{"formula": "TiFeGe", "sg": "No. 189", "xc": "DFT-r2SCAN", "magnetic moment [Bohr magnetons per atom]": 0.00}
{"formula": "α-PbO2-type MgF2", "case": "Cu_i", "xc": "r²SCAN, against HSE06's band edges", "defect donor level below the conduction band edge [eV]": 1.62, "ionisation energy of the defect's deepest level with respect to the closer band edge [eV]": 4.03, "acceptor charge transition level referenced to the VBM [eV]": 8.04}